Calculated properties

## R3m BaTiO3(11-20) on Fd-3m MgAl2O4(110)
r2SCAN+rVV10 results
ideal work of separation (W_sep): 2.70 J/m²
shortest interatomic distance across the interface: 1.83 Å
interfacial dipole energy: -0.58 eV